First-principles data

r²SCAN+rVV10 predicts that C₉H₁₀AgNO₃ (P2₁, #4) has a stiffness coefficient c11 of 76.6 GPa, a stiffness coefficient c12 of 20.0 GPa, a stiffness coefficient c13 of 10.3 GPa, a stiffness coefficient c22 of 31.8 GPa, a stiffness coefficient c23 of 17.6 GPa and a stiffness coefficient c33 of 16.2 GPa.